{"compound": "B-doped silica glass with B/Si = 4/15 (simulated as Si30B8O72)", "system": "reaction B-O + HCl → B-Cl + H-O of one molecule with one B-O bond, one 1.37 Å bond selected for a low-lying TS, attacked B [3 O], leaving O [1 B, 1 Si], angle 130° to the bond, product", "method": "r2SCAN+rVV10", "remark": "the glass is a bond-switching model; the attacked bond doesn't fully break", "interatomic distance from the attacked B center to the leaving-group O [angstrom]": 1.64, "B···Cl separation of the attacked centre and the guest molecule's Cl [angstrom]": 1.89, "distance d(Cl–H) between the molecule's Cl and the H being transferred [angstrom]": 2.37, "internuclear distance r from the migrating H to the leaving-group O [angstrom]": 0.97}